* α-quartz GeO2, In_{i} migration, q=+3: RPA+ on r2SCAN's orbitals (remark: this method missed its lab check) ΔE_m ([0 0 1] direction) 0.43 eV
* As1 Ga1, Sb_{i} migration, q=+1: DFT (r2SCAN) barrier to long-range migration in 3D 0.89 eV
* bulk 2H-WS2, F_{i} migration, q=-1: hybrid DFT (HSE06) (remark: r2SCAN's barrier changed by -0.12 eV from the smaller supercell to the larger, so it may not be converged in the cell's size) migration energy in the (0 0 1) plane 1.26 eV
* hexagonal La2O3, B_{i} migration, q=-1, unpaired electrons: 2: DFT (r2SCAN) (remark: If the spin changes on the way, to 0 unpaired electrons, the barrier in r2SCAN could be as low as 1.32 eV; If the spin changes on the way, to 0 unpaired electrons, the barrier in HSE06 could be as low as 1.39 eV) migration energy in the (0 0 1) plane 1.61 eV
* O1 Zn1, diffusion of zinc-site tin via zinc vacancies, q=0: DFT (r2SCAN) migration energy in the (0 0 1) plane 1.37 eV, highest saddle-point energy for solute jumps 1.09 eV, upper bound on the 3D migration barrier 1.53 eV
* Pb1 Sn1 Te2 (P4/mmm, tetragonal), tellurium vacancy migration, ion charge: -2, path: the easiest: r2SCAN+rVV10 on a learned potential's paths activation energy for migration 1.09 eV
* Ga2O3, Co migration by the interstitial mechanism, β-phase, charge +1, unpaired electrons: 2: hybrid DFT (HSE06) (remark: this method missed its lab check) ΔE_m ([0 1 0] direction) 0.07 eV
* 4H-SiC, diffusion of silicon-site tellurium via silicon vacancies, q=+1, unpaired electrons: 1: RPA+ on r2SCAN's orbitals (remark: The program warned of lost_moment; this method missed its lab check) diffusion barrier in the (0 0 1) plane 6.24 eV
* zinc-blende ZnS, B_{i} migration, q=+3: RPA+ on r2SCAN's orbitals (remark: this method missed its lab check) barrier to long-range migration in 3D 1.10 eV
* Si (Fd-3m), Mg migration by the interstitial mechanism, diamond-cubic, charge +2: DFT (r2SCAN) E_mig for 3D diffusion 1.08 eV
* ilmenite-type MgGeO3 (R-3, rhombohedral), Mg_{i} migration, ion charge: 2, path: the easiest: r2SCAN on a learned potential's paths activation energy for migration 2.35 eV
* polar orthorhombic HfO2, Al_{i} migration, q=+3: hybrid DFT (HSE06) (remark: 1 of the search's elastic bands or relaxations gave no result, which could hide a lower path; this method missed its lab check) ΔE_m ([0 0 1] direction) 2.26 eV
* CdTe, P migration by the interstitial mechanism, zinc-blende, charge -1: CCSD(T) embedded in RPA+ (remark: In r2SCAN, at the highest saddle, a mostly filled level lies 0.28 eV above the host's conduction edge, so with that method's gap the defect may not hold this charge there; this method missed its lab check) barrier to long-range migration in 3D 0.61 eV
* hexagonal BN, Ca_{i} migration, q=+2: hybrid DFT (HSE06) (remark: this method missed its lab check) diffusion barrier in the (0 0 1) plane 0.45 eV
* Te1 Zn1, Sb_{i} migration, q=-1: RPA+ on HSE06's orbitals (remark: The final single points moved r2SCAN's barrier by +0.14 eV, so it depends on the k-points, or on which electronic state a run finds; this method missed its lab check) barrier to long-range migration in 3D 0.49 eV
* rutile TiO2, Ta_{i} migration, q=+5: DFT (r2SCAN) (remark: r2SCAN's barrier changed by -0.34 eV from the smaller supercell to the larger, so it may not be converged in the cell's size; In r2SCAN another form that isn't compact lies up to 0.2 eV below the one that the barrier counts from) migration energy in the (0 0 1) plane 1.29 eV, upper bound on the 3D migration barrier 1.58 eV
* θ-Al2O3, Cu_{i} migration, q=+1: hybrid DFT (HSE06) barrier to migration in the [0 1 0] direction 0.03 eV
* bixbyite Y2O3, diffusion of oxygen-site nitrogen via oxygen vacancies, q=-1: DFT (r2SCAN) (remark: At the highest saddle the closed shell isn't the lowest electronic state) E_mig for 3D diffusion 2.53 eV, highest saddle-point energy for solute jumps 2.51 eV
* β-Si3N4, La_{i} migration, q=+3: hybrid DFT (HSE06) barrier to migration in the [0 0 1] direction 0.31 eV
* tetragonal SnO, diffusion of oxygen-site sulfur via oxygen vacancies, q=0: DFT (r2SCAN) (remark: The lowest form's or the saddle's largest moves, in the smaller cell and then in HSE06, add up to over 0.8 Å, so HSE06's value is less sure) migration energy in the (0 0 1) plane 1.34 eV, highest saddle-point energy for solute jumps 0.84 eV, upper bound on the 3D migration barrier 2.77 eV
* rhombohedral LaAlO3, Au_{i} migration, q=+3: DFT (r2SCAN) E_mig for 3D diffusion 3.00 eV
* rutile SnO2, S_{i} migration, q=+2: CCSD(T) embedded in RPA+ (remark: this method missed its lab check) ΔE_m ([0 0 1] direction) 1.28 eV
* fluorite-type CaF2, N_{i} migration, q=-1, unpaired electrons: 2: hybrid DFT (HSE06) (remark: this method missed its lab check) barrier to long-range migration in 3D 0.59 eV
* Sb1 Te1 (P-3m1, trigonal), antimony vacancy migration, path: the easiest: r2SCAN+rVV10 on a learned potential's paths activation energy for migration 1.69 eV
* bixbyite Sc2O3, diffusion of scandium-site calcium via scandium vacancies, q=-4: hybrid DFT (HSE06) (remark: The guest and the vacancy have formal charges of one sign, so they may repel, and be kept together only by the definition) E_mig for 3D diffusion 2.50 eV, highest saddle-point energy for solute jumps 1.98 eV
* Ga1 P1, Cl_{i} migration, q=+1: CCSD(T) embedded in RPA+ (remark: not checked against measurements) barrier to long-range migration in 3D 1.32 eV
* Ca1 O1, oxygen vacancy migration, ion charge: -2, path: the easiest: HSE06 on a learned potential's paths activation energy for migration 1.91 eV
* BaCuScTe2Se (Cmcm), Cu migration by the interstitial mechanism, charge: 1, path: the easiest: HSE06 on a learned potential's paths activation energy for migration 0.53 eV
* α-quartz SiO2, Cr_{i} migration, q=+2, unpaired electrons: 4: RPA+ on HSE06's orbitals (remark: this method missed its lab check) ΔE_m ([0 0 1] direction) 0.45 eV
* La3 O6 Y1 (Ia-3, cubic), oxygen vacancy migration, ion charge: -2, path: the easiest: HSE06 on a learned potential's paths activation energy for migration 0.74 eV
* bulk 2H-MoS2, diffusion of sulfur-site oxygen via sulfur vacancies, q=0: hybrid DFT (HSE06) (remark: At the highest saddle the closed shell isn't the lowest electronic state; If the spin changes on the way, to 2 unpaired electrons, the barrier in r2SCAN could be as low as 2.74 eV; If the spin changes on the way, to 2 unpaired electrons, the barrier in HSE06 could be as low as 2.54 eV) migration energy in the (0 0 1) plane 2.97 eV, highest saddle-point energy for solute jumps 2.97 eV
* Ruddlesden-Popper Ca2MnO4 (I41/acd, tetragonal), calcium vacancy migration, ion charge: 2, path: the easiest: HSE06 on a learned potential's paths activation energy for migration 1.60 eV